First-principles data

Q: What does scalar-relativistic ωB97M-V give for the Si + Lu system (two neutral atoms in free space) (lowest electronic state found, relative to the separate atoms) (remark: not checked against measurements)?
A: The interaction energy ΔE<sub>int</sub> at 0.6 Å is 773.2 eV, the interaction energy ΔE<sub>int</sub> at 0.7 Å is 452.5 eV, the interaction energy ΔE<sub>int</sub> at 0.8 Å is 282.6 eV, the interaction energy ΔE<sub>int</sub> at 0.9 Å is 182.3 eV, the interaction energy ΔE<sub>int</sub> at 1 Å is 117.6 eV and the interaction energy ΔE<sub>int</sub> at 1.1 Å is 75.65 eV.

Task: estimate the r2SCAN+rVV10 on r2SCAN geometries result for the recoil ejection of N from the surface of β-Si<sub>3</sub>N<sub>4</sub>(0001) covered with OH (6.0 nm⁻²) and NH (6.0 nm⁻²) (kick along the outward normal to the N atom, which has 3 N-Si bonds to the surface and lies 1.18 Å below the highest atom, 1.50 nm² cell at 0 K) (remark: not checked against measurements).
Answer: frozen-geometry removal energy E<sub>rem</sub> of neutral N 11.76 eV

Task: estimate the harmonic transition-state theory on RPBE//rev-vdW-DF2 result for the reaction RhCp(CO)2* → Rh(cyclo[CCHCHCHCH])(CO)2* + H* on Si-terminated MnP-type RhSi(011) (axes b < a < c).
Answer: lg(k<sub>fwd</sub>/s⁻¹) at 200 °C -2.2, lg(k<sub>fwd</sub>/s⁻¹) at 300 °C 0.4, lg(k<sub>fwd</sub>/s⁻¹) at 400 °C 2.3, log10 of the reverse rate coefficient in s⁻¹ per surface site at 300 °C, for unit coverages of the reacting species -1.5 and log10 γ at 300 °C, γ = reaction probability per gas-surface collision -14.4

Task: estimate the r2SCAN+rVV10 result for a freestanding (101)-oriented tetragonal HfO<sub>2</sub> (P42/nmc) thin film with a thickness of 5 cation layers (indexed on a 3.6 × 3.6 × 5.2 Å cell, 1×2 cell, bare) (remark: not checked against measurements; it may have no barrier to the lower form; only metastable).
Answer: cation-plane spacing d(1–2), numbered from the outermost plane, mean of top and bottom 2.890 Å and cation-plane spacing d(2–3), numbered from the outermost plane, mean of top and bottom 2.929 Å

Q: What does RPBE//rev-vdW-DF2 give for WHCp2 adsorbed on W(110) (remark: the same calculation in rev-vdW-DF2 missed its lab check)?
A: The formation energy relative to W(s), CH<sub>4</sub>(g) and H<sub>2</sub>(g) is 11.08 eV.

Q: What does r2SCAN+rVV10 give for the reaction B-N + H2 → B-H + H-N of one molecule with one B-N bond in amorphous sp²-BN (mean over 3 typical bonds) (remark: this method missed its lab check on reaction energies; the glass is a bond-switching model; at some sites the attacked bond doesn't fully break)?
A: The product-state energy with the free molecule plus empty glass as the zero of energy (negative = more stable) is 0.45 eV.

Task: estimate the ωB97M-V with measured sublimation enthalpies and rev-vdW-DF2's formation energy of the solid result for the reaction Ir(CH2CHCH2)(CO)3(g) + 2 Al(CH3)2Cl(g) → IrAl(s) + Al(CH3)Cl2(g) + CH3CHCH2(g) + 3/2 C2H2(g) + 3 CO(g) + 5/2 H2(g) (remark: this method missed its lab check).
Answer: ΔH(298 K) of reaction 3.35 eV

Q: What does PBEsol on r2SCAN+rVV10 geometries give for a 180° wall with an (010) wall plane in the polar o-phase (Pca2_1) of Hf<sub>0.875</sub>Ti<sub>0.125</sub>O<sub>2</sub> (with the tetragonal pattern kept and the polar layers in register, one random arrangement of 216 sites) (remark: not checked against measurements)?
A: The domain wall formation energy per unit area is 286 mJ/m² and the mean barrier for the wall to move one step, held flat (with oxygen staying in its cation tetrahedron) is 87 mJ/m².

Q: What does r2SCAN+rVV10//rev-vdW-DF2 give for the reaction CH3C(CH2)NC(CH3)NC(CH2)CH3* → CH3C(CH2)NC(CH3)NCCH3* + CH2* on Ni-terminated δ-Ni2Si(100) (axes b < a < c) (remark: the same calculation in rev-vdW-DF2 missed its lab check)?
A: The activation energy (E<sub>a</sub>) relative to the adsorbed reactant state is 1.64 eV.

Q: What does rev-vdW-DF2//r2SCAN+rVV10 give for SiMe3Cl adsorbed on bare anatase TiO2(101) (coverage 0.86 per nm², reacted: split into SiC3H9 (on O) and Cl (on Ti), 1 Si-Cl bond opened) (remark: not checked against measurements; other products may be lower)?
A: The reactive adsorption energy from the gas (negative if exothermic) is -1.11 eV.

Q: What does PBE0-D3(BJ)/SMD//B3LYP-D4 give for the cleavage of the Ge–O bond by HCl in water for the Ge(OH)<sub>2</sub>F-OGe(OH)<sub>3</sub> cluster model of GeO<sub>2</sub> (3 further explicit waters, etchant at 1 mol/L, its parts already together, associative path) (remark: this method missed its lab check; the change with temperature is unreliable)?
A: The log10 of the reaction rate per bond in 1/s from the Eyring equation at 80 °C with the preassociated etchant complex at 1 M is 7.0.

Task: estimate the DFT (r2SCAN) result for Al [Fm-3m] (in compression along [110], other stresses relaxed) (remark: past the first instability in r2SCAN).
Answer: transverse strain perpendicular to the loading direction and to [001] at 14% compressive strain 3.8 %, transverse strain perpendicular to the loading direction and to [001] at 16% compressive strain 4.4 %, transverse strain perpendicular to the loading direction and to [001] at 18% compressive strain 4.8 %, transverse strain perpendicular to the loading direction and to [001] at 20% compressive strain 5.5 %, transverse strain perpendicular to the loading direction and to [001] at 22% compressive strain 6.7 % and transverse strain perpendicular to the loading direction and to [001] at 24% compressive strain 8.7 %